First-principles data

We ran HSE06+D3(BJ) on 1T''-vanadium ditelluride and found that its total magnetic moment per atom is 0.57 Bohr magnetons per atom. We ran DFT-r2SCAN on CdPb3S2Te2 in Pm, #6 and found that its a-axis lattice constant is 7.516 Å, its lattice parameter b is 4.340 Å and its length of lattice vector c is 7.580 Å. We ran DFT-PBEsol on the neutral B_i defect in Nb3SiN in Cmcm, #63 (30-site supercell) and found that its N(E) within ~0.4 eV of EF is 0.474 states/eV per atom. We ran DFT-PBEsol on CrTiHfSi2 in Cmmm, #65 and found that its speed of sound (shear waves, polycrystal) is 3.384 km s⁻¹ and its ΘD (elastic) is 458.1 K. When HfZr2 in P6/mmm is calculated with PET-OMAD-S (machine-learned potential), the ΔEf is -0.02 eV per atom. When the neutral V_Al defect in Ta2AlLaO8 in Cm, #8 (48-site supercell) is calculated with DFT-r2SCAN, the net spin magnetization integrated over the cell is 1 μ_B and the maximum local spin moment is 0.754 μ_B. When Fe2PdCo6 in C2/m is calculated with DFT-r2SCAN, the total magnetic moment per atom is 1.90 Bohr magnetons per atom. We ran DFT-r2SCAN on the neutral H_i defect in L21 AlCo2Nb (32-site supercell) (remark: doubtful: the average over energy may be far from the value at the Fermi level itself, and can even change the other way) and found that its electron spin polarization in an energy window around EF is 93.35 %. When Pd2Ca5(001) surface in C2/c, #15 (11.3-Å-thick slab) is calculated with r2SCAN-L (remark: doubtful: it includes the strain energy of another functional's geometry), the surface energy γ is 0.71 J m-2. We ran DFT-HSE06 on the Mo_Ta defect in BaTa2O6 (barium metatantalate) in C2/m, #12 (1 in every 12 substituted) (remark: doubtful: two programs disagree under PBEsol) and found that its maximum local spin moment is 0.503 μ_B. When the (001) surface of scheelite-type CaMoO4 in I41/a (5.7 Å film) is calculated with PET-MAD-S 1.6 (machine-learned potential), the surface energy γ is 0.52 J m-2. When the Sn_Al defect in Al3NiIr2Ti3 in P-62m, #189 (1 in every 9 substituted) is calculated with r2SCAN+SOC (remark: doubtful: it includes the strain energy of another functional's geometry), the substitution energy is 0.73 eV. When the Co_Pt defect in PtNbSi in Pnma, #62 (25% Co doping) is calculated with r2SCAN-L, the N(E) within ~0.4 eV of EF is 0.565 states/eV per atom. We ran DFT-HSE06 on a sheet of Ca2MnI6 in P-31m (1 layer) and found that its VBM depth below vacuum is 7.05 eV. When the (010) surface of Ba3Al2Ge4 in C2/m (8.7 Å film) is calculated with DFT-HSE06 (remark: doubtful), the theoretical band gap Eg is 0.17 eV. When NiTiP(001) surface in Pnma, #62 (10.3-Å-thick slab) is calculated with DFT-HSE06, the theoretical band gap Eg is 0.00 eV.